Formula & Case & Functional & Remark & Electron affinity [eV] \\
\hline
WSSe & two-dimensional crystal & PW91 & doubtful & 4.15 \\
Ga4TeSeS2 & two-dimensional crystal & DFT (LDA) & doubtful & 3.98 \\
lead selenide & two-dimensional crystal & optB88-vdW & - & 3.32 \\
antimony trisulfide & two-dimensional crystal, +0.5% biaxial strain in its plane & DFT-HSE06 & - & 5.02 \\
cesium fluoride & two-dimensional crystal & DFT (LDA) & - & 0.88 \\
ordered W0.5Mo0.5Te2 & two-dimensional crystal & DFT-HSE06 & - & 3.38 \\
PbSnI4 & sheet & DFT-PBEsol & - & 4.07 \\
SnSSe & two-dimensional crystal & HSE06@PBE & doubtful: the step to a band edge, which was taken from another method's bands, may not hold here & 5.47 \\
TlGaSSe & two-dimensional crystal & DFT (LDA) & doubtful & 5.62 \\
SnPtS4 & two-dimensional crystal, +1% uniaxial strain along a shortest lattice vector & BLYP & - & 4.80 \\
Zr2S3Se & sheet & HSE06@PBE & - & 4.78 \\
zirconium disulfide & two-dimensional crystal & DFT-r2SCAN & - & 5.23 \\
ordered Hg0.5Zn0.5Br2 & two-dimensional crystal, on the lattice of HgZnCl4 & PBE+D3(BJ) & - & 4.75 \\
boron nitride & two-dimensional crystal, -1.5% biaxial strain in its plane & DFT (LDA) & - & 1.53 \\
ordered VSe1.5Te0.5 & two-dimensional crystal & DFT-HSE06 & doubtful & 5.00 \\
In6TeS2Se3 & two-dimensional crystal & DFT-r2SCAN & doubtful & 4.25 \\
SnMgO2 & two-dimensional crystal, +2% biaxial strain in its plane & DFT-r2SCAN & - & 2.73 \\
AsSbSeTe2 & two-dimensional crystal & DFT-PBEsol & - & 4.23 \\
Mo2S3Te & sheet, +1.5% biaxial strain in its plane & DFT-PBEsol & - & 4.12 \\
germanium selenide & two-dimensional crystal, +1% biaxial strain in its plane & DFT (LDA) & doubtful & 3.71 \\
SnGe3Se4 & sheet, +0.8% biaxial strain in its plane & DFT-PBE & doubtful & 3.32 \\
ScSbSeSTe & two-dimensional crystal, -1% biaxial strain in its plane & DFT (LDA) & doubtful & 4.96 \\
germanium disulfide & two-dimensional crystal, +3% uniaxial strain in its plane, at right angles to a shortest lattice vector, other dimensions held & vdW-DF-cx & - & 4.26 \\
cadmium iodide & two-dimensional crystal & DFT-HSE06 & - & 3.43 \\